With r2SCAN+rVV10, we obtain for the magnesium cadmium selenide MgCd<sub>2</sub>Se<sub>3</sub> (No. 44) a mean atomic volume of 28 Å^3/atom.

With r2SCAN+rVV10, we obtain for CdGa<sub>4</sub>Sb<sub>4</sub>Se (No. 160) (at 600 K) a cubic anharmonic force as a percentage of the harmonic force at classical thermal displacements of 26, a Γ<sub>4ph</sub> as a percentage of Γ<sub>total</sub> for heat-carrying phonons of 30 and a wave-like tunneling share of κ<sub>L</sub> in percent of 3.